Simulation summary

Formula, Symmetry, Theory, Result
HfMg₂SiAs₄, #82, SevenNet-l3i5 (machine-learned potential), B0 53 GPa
chromium iron telluride CrFeTe₂, #156, DFT-PBE, lattice constant a 4.090 Å; c-axis length 16.56 Å